DFT results

Calculations on a full inhibitor layer of p-toluidine (bound by toluidine → C7H8N* + ½ H2) on clean TiN(100) surface (inhibitor coverage 5.6 nm⁻² (molecules), 1.78 nm² cell) with RPBE//r2SCAN+rVV10 (remark: r2SCAN+rVV10 missed its lab check on layers' densities and losses) yield a total reaction energy of the layer divided by its number of molecules of 0.88 eV.

Calculations on the reaction [C4H9S]* + MoCl5 → Cl* + [C4H9S]MoCl4* at a full inhibitor layer of butanethiol (bound by BuSH → C4H9S* + ½ H2; 5.3 per nm²), less one molecule per cell, on W(110)-(2×1)-O (0.5 ML, threefold hollow sites) (A = 1.70 nm² per cell) with rev-vdW-DF2//r2SCAN+rVV10 (remark: not checked against measurements; the reference layer relaxed to a lower form; the top may be a constrained point on the way into the layer) yield a TS energy relative to separated reactants of -0.80 eV.

Calculations on the reaction [C6H7N]* + HfCl4 → [C6H7N]·HfCl4 at a full inhibitor layer of aniline (bound by aniline → aniline*; 3.3 per nm²), less one molecule per cell, on amorphous HfO<sub>2</sub> surface with 6.7 F atoms per nm² (A = 1.19 nm² per cell) with ωB97M-V//r2SCAN+rVV10 (remark: not checked against measurements; one patch of a glass that a learned potential made; the slab has a lower form) yield a TS energy relative to separated reactants of -0.20 eV, a barrier height measured from the adsorbed state of 1.34 eV, a final-state energy with products adsorbed, relative to reactants at infinite separation of -0.68 eV and an overall reaction energy, separated reactants to separated products of 0.69 eV.

With transition-state theory on HSE06-D3(BJ)//r2SCAN+rVV10, we obtain for the reaction F* + Hf(MeCp)2Me(OMe) → OMe* + Hf(MeCp)2MeF (Hf(MeCp)2Me(OMe) = methoxo(methyl)bis(methylcyclopentadienyl)hafnium) on amorphous Al<sub>2</sub>O<sub>3</sub> surface with 7.2 F atoms per nm² (2.22 nm² supercell, gas pressure 10 Pa) (remark: r2SCAN+rVV10 missed its lab check on sticking probabilities; a higher saddle may lie on the way; one patch of a glass that a learned potential made; the slab has a lower form) an activation energy for reaction out of the adsorbed state from the Arrhenius equation at 250 °C of 1.23 eV, a log k (base 10, k in s⁻¹) for the surface reaction from the adsorbed state at 250 °C of 0.3, a log10 of the backward rate constant (s⁻¹) at 250 °C of 6.8 and a log10 of the reactive sticking probability at 250 °C of -0.2.

With r2SCAN+rVV10, we obtain for the reaction Ru(EtCp)2 → C14H17Ru* + H* (by C-H scission; Ru(EtCp)2 = bis(ethylcyclopentadienyl)ruthenium) at a full inhibitor layer of (dimethylamino)dimethyl(octyl)silane (bound by SiMe2(nOct)(NMe2) → SiC12H28N* + ½ H2; 1.9 per nm²) on bare ruthenium(0001) (A = 1.57 nm² per cell) (remark: not checked against measurements) a TS energy relative to separated reactants of 0.17 eV, a barrier height measured from the adsorbed state of 1.11 eV, an inhibitor-induced shift in transition-state energy (inhibited minus uninhibited surface, each at its best site) of 2.46 eV and a final-state energy with products adsorbed, relative to reactants at infinite separation of -0.59 eV.

With transition-state theory on r2SCAN+rVV10, we obtain for the reaction RuO4 → RuO3* + O* at a full inhibitor layer of isopropanol (bound by iPrOH → C3H7O* + ½ H2; 3.4 per nm²), less one molecule per cell, on bare Cu(111) (1.48 nm² cell, gas at 10 Pa) (remark: not checked against measurements; the product can fall back, so it assumes a further step that takes 1 s; with estimated vibrations) a base-10 logarithm of the per-site net rate in s⁻¹ at 150 °C, assuming no competing reactions of -4.2, a base-10 logarithm of the per-site net rate in s⁻¹ at 250 °C, assuming no competing reactions of -3.2 and a base-10 logarithm of the per-site net rate in s⁻¹ at 350 °C, assuming no competing reactions of -2.6.

With rev-vdW-DF2//r2SCAN+rVV10, we obtain for the reaction Ru(EtCp)2 → C14H17Ru* + H* (by C-H scission, and then H2O leaves to the gas; Ru(EtCp)2 = bis(ethylcyclopentadienyl)ruthenium) at a full inhibitor layer of 3-hexyne (bound by hexyne + H* → C6H11*; 2.8 per nm²) on native oxide of Co metal (wurtzite CoO(0001) model, 5.7 bridging OH groups per nm²) (A = 1.40 nm² per cell) (remark: not checked against measurements; this method nearly closes the oxide's gap) a final-state energy with products adsorbed, relative to reactants at infinite separation of 1.42 eV and an overall reaction energy, separated reactants to separated products of 1.85 eV.

With transition-state theory on r2SCAN+rVV10, we obtain for bis(N,N'-diisopropylacetamidinato)cobalt adsorbed on SiOCH model surface of methylated a-SiO<sub>2</sub> (2.8 Si-CH<sub>3</sub>/nm², 1.4 OH/nm²) (1.45 nm² supercell, gas pressure 10 Pa) (remark: not checked against measurements; one patch of a glass that a learned potential made; the slab may have a lower form) a base-10 logarithm of the equilibrium fractional coverage of the intact adsorbate at 250 °C, without reactions of -6.4.

Calculations on HfCl4 adsorbed on a full inhibitor layer of octylphosphonic acid (bound by OctPO3H2 + NH2* → PC8H18O3* + NH3; 4.3 per nm²) on a-Si<sub>3</sub>N<sub>4</sub> with 4.3 NH<sub>2</sub>/nm² and 4.3 NH/nm² (A = 1.16 nm² per cell) with transition-state theory on optB88-vdW//r2SCAN+rVV10 (remark: not checked against measurements; one patch of a glass that a learned potential made; the slab has a lower form; with estimated vibrations) yield a lg(k<sub>des</sub>/s⁻¹), molecular desorption, T = 150 °C of 11.0, a lg(k<sub>des</sub>/s⁻¹), molecular desorption, T = 250 °C of 12.1 and a lg(k<sub>des</sub>/s⁻¹), molecular desorption, T = 350 °C of 12.8.

Calculations on the reaction C2H5O* → C2H4O + H* at a full inhibitor layer of ethanol (bound by EtOH → C2H5O* + ½ H2; 5.9 per nm²) on bare molybdenum(110) (A = 1.54 nm² per cell) with rev-vdW-DF2//r2SCAN+rVV10 (remark: r2SCAN+rVV10 missed its lab check on layers' densities and losses) yield a largest step barrier relative to a minimum on the path of 0.71 eV and a byproduct desorption energy, E<sub>des</sub> of 1.44 eV.

Calculations on H2 adsorbed on amorphous WO<sub>3</sub> (OH coverage 4.1 nm⁻²) as native tungsten oxide, functionalized via O-H* + MoCl<sub>5</sub> → O-MoCl<sub>4</sub>* + HCl (A = 1.46 nm² per cell) with transition-state theory on optB88-vdW//r2SCAN+rVV10 (remark: not checked against measurements; one patch of a glass that a learned potential made; the precursor's own reaction is doubtful) yield a lg(k<sub>des</sub>/s⁻¹), molecular desorption, T = 150 °C of 11.9, a lg(k<sub>des</sub>/s⁻¹), molecular desorption, T = 250 °C of 11.8, a lg(k<sub>des</sub>/s⁻¹), molecular desorption, T = 350 °C of 11.7 and a lg(k<sub>des</sub>/s⁻¹), molecular desorption, T = 450 °C of 11.6.